First-principles data

| compound | case | method | remark | result |
|---|---|---|---|---|
| a free-standing (101) film of 8 cation layers cut from polar orthorhombic (Pca21) Hf0.5Zr0.5O2 | polar axis c, Hf and Zr in alternate planes, at +1.5% biaxial strain, bare | r2SCAN+rVV10 | not checked against measurements; it may have no barrier to the lower form; only metastable | ⟨M–O⟩ bond length of 2-coordinated O at the positive polar (P⁺) termination 2.01 Å; average Bader charge on O atoms bonded to 2 cations at the positively polarized surface -1.25 e; ⟨M–O⟩ bond length of 3-coordinated O at the positive polar (P⁺) termination 2.15 Å; average Bader charge on O atoms bonded to 3 cations at the positively polarized surface -1.32 e |
| Pca2_1 HfO<sub>2</sub> (010) slab in vacuum (7 cation layers) | bulk polarization along c, pristine surfaces | r2SCAN+rVV10 | not checked against measurements | mean bond length of oxygen with 2 cation neighbours on the face of lower vacuum level E<sub>vac</sub> 2.02 Å; average QTAIM atomic charge of O coordinated to 2 cations at the surface with the lower vacuum level -1.28 e; mean bond length of oxygen with 3 cation neighbours on the face of lower vacuum level E<sub>vac</sub> 2.07 Å; average QTAIM atomic charge of O coordinated to 3 cations at the surface with the lower vacuum level -1.29 e |